Sn2SiGe3 in I-4m2, (100) surface, 4.2 Å film, hydrogen-capped by PET-OMat-S (machine-learned potential) -> surface energy relative to the bulk and H2 molecules 0.249 J/m²
MnSe₄Y₂ in #227 by PBEsol -> volume 26.6 Å³ per atom
AlCu₃(112̄0) slab in #156, 4.0 Å thin film by r2SCAN -> surface energy 1.60 J/m²
ordered W₀.₅Mo₀.₅S₀.₂₅Te₁.₇₅ in #8 by M05 -> computed band gap 1.73 eV
La₂NTe in #66, Br-for-Te substitution, 1 out of 8 by HSE06 (remark: doubtful: it includes the strain energy of another functional's geometry) -> substitution energy 0.06 eV
orthorhombic perovskite BiInO₃(100) slab in #33, 8.9 Å thin film by PBEsol -> ionization potential 5.99 eV
wolframite InNbO₄, Cu-for-In substitution, doped with 25% copper by PBEsol+SOC -> net spin moment of the cell 1.996 μB, largest spin moment on one atom 0.869 μB, largest orbital moment on one atom, in size 0.090 μB
Nb₂Pd₉V in #123 by r2SCAN (remark: doubtful: the average over energy may be far from the value at the Fermi level itself, and can even change the other way) -> density of states within about 0.4 eV of the Fermi level 0.647 states/eV per atom, spin polarisation near the Fermi level 32.96 %
AgAl₂Mn(110) slab in #123, 5.9 Å thin film by HSE06 -> computed band gap 0.00 eV
BeS₂Se₂Zn₃(112̄0) slab in #160, 3.8 Å thin film by PBEsol -> ionization potential 6.10 eV
Pt₂W in #12 by PET-OMAD-S (machine-learned potential) -> volume 15.0 Å³ per atom
CoGaGe in #216 by r2SCAN -> density of states within about 0.2 eV of the Fermi level 0.612 states/eV per atom, mean Fermi velocity 6.235 10⁵ m/s